Simulation summary

As9F (space group R3) was studied in r²SCAN+rVV10, where its density equals 3.83 g cm⁻³, its decomposition energy ΔEd (compound minus competing phases) equals 77 meV/atom and its cohesive energy per atom equals 3.07 eV/atom. BaFe2GeSe6 (space group P4212) was studied in r²SCAN+rVV10, where its density equals 4.58 g cm⁻³, its decomposition energy ΔEd (compound minus competing phases) equals 24 meV/atom and its cohesive energy per atom equals 4.01 eV/atom. Pd2Se (space group Pnma) was studied in r2SCAN, where its density equals 9.70 g cm⁻³, its decomposition energy ΔEd (compound minus competing phases) equals 103 meV/atom, its cohesive energy per atom equals 3.75 eV/atom and its DOS at EF equals 0.56 per eV per atom. Within r²SCAN+rVV10, Na3PbS (space group R-3m) is found to have a density of 3.92 g cm⁻³, a decomposition energy ΔEd (compound minus competing phases) of 55 meV/atom, a cohesive energy per atom of 2.73 eV/atom and a DOS at EF of 0.01 per eV per atom. Mg2Zn2NiO5 (space group R-3m) was studied in r²SCAN+U, where its density equals 5.59 g cm⁻³ and its decomposition energy ΔEd (compound minus competing phases) equals 53 meV/atom. BiMo2O6 (space group C2/c) was studied in r²SCAN+rVV10, where its density equals 7.31 g cm⁻³, its cohesive energy per atom equals 5.47 eV/atom and its DOS at EF equals 0.316 per eV per atom. Within r²SCAN+rVV10, CmPS3 (space group Pna2_1) is found to have a density of 5.82 g cm⁻³, a decomposition energy ΔEd (compound minus competing phases) of 112 meV/atom and a cohesive energy per atom of 4.59 eV/atom. Within r2SCAN, VCuSi (space group P4/nmm) is found to have a density of 6.30 g cm⁻³, a decomposition energy ΔEd (compound minus competing phases) of 60 meV/atom, a cohesive energy per atom of 4.73 eV/atom and a DOS at EF of 0.19 per eV per atom. TiSnO2 (space group P2_1) was studied in r²SCAN+U+rVV10, where its density equals 5.03 g cm⁻³, its decomposition energy ΔEd (compound minus competing phases) equals 59 meV/atom and its DOS at EF equals 0.03 per eV per atom. ScRu3Au (space group Pmma) was studied in r2SCAN, where its density equals 11.67 g cm⁻³, its decomposition energy ΔEd (compound minus competing phases) equals 79 meV/atom, its cohesive energy per atom equals 5.58 eV/atom and its DOS at EF equals 0.62 per eV per atom. PtSb2S4 (space group P2_1/m) was studied in r²SCAN+rVV10, where its density equals 5.94 g cm⁻³, its decomposition energy ΔEd (compound minus competing phases) equals 51 meV/atom and its cohesive energy per atom equals 3.76 eV/atom. AlGe3N5 (space group P6_3/mmc) was studied in r2SCAN, where its density equals 4.76 g cm⁻³, its decomposition energy ΔEd (compound minus competing phases) equals 196 meV/atom and its cohesive energy per atom equals 4.65 eV/atom. Ga4Si (space group I4_1/a) was studied in r2SCAN, where its density equals 5.41 g cm⁻³, its decomposition energy ΔEd (compound minus competing phases) equals 227 meV/atom, its cohesive energy per atom equals 2.98 eV/atom and its DOS at EF equals 0.25 per eV per atom. LiInF4 (space group P2/c) was studied in r2SCAN, where its density equals 4.78 g cm⁻³ and its cohesive energy per atom equals 4.18 eV/atom. SrY2BiSe6 (space group P-1) was studied in r2SCAN, where its density equals 5.10 g cm⁻³, its decomposition energy ΔEd (compound minus competing phases) equals 38 meV/atom, its cohesive energy per atom equals 4.41 eV/atom and its DOS at EF equals 0.02 per eV per atom. InZr3N5 (space group P6_3mc) was studied in r2SCAN, where its density equals 6.15 g cm⁻³, its decomposition energy ΔEd (compound minus competing phases) equals 77 meV/atom and its cohesive energy per atom equals 6.17 eV/atom.